Calculated properties

With LDA, we obtain for Ti2MoBi (P4/mmm) a mean density of states in a window of roughly ±0.4 eV centred on E_F of 0.792 states/eV per atom.

Calculations on In substituting for Ti (In_Ti) (site 2 of 2) in N2PbTi4Zn (P-6m2) (1-in-16 replacement) with r2SCAN+rVV10 yield a mean density of states in a window of roughly ±0.4 eV centred on E_F of 0.527 states/eV per atom.

Calculations on Sr2IrIn2 (C2/m) with GGA-PBEsol yield a mean density of states in a window of roughly ±0.4 eV centred on E_F of 0.641 states/eV per atom.

Calculations on a neutral Rh-site vacancy (V_Rh) (site 2 of 2) in AlPtRh2 (I-4m2) (supercell of 32 atoms) with HISS yield a mean density of states in a window of roughly ±0.4 eV centred on E_F of 0.491 states/eV per atom.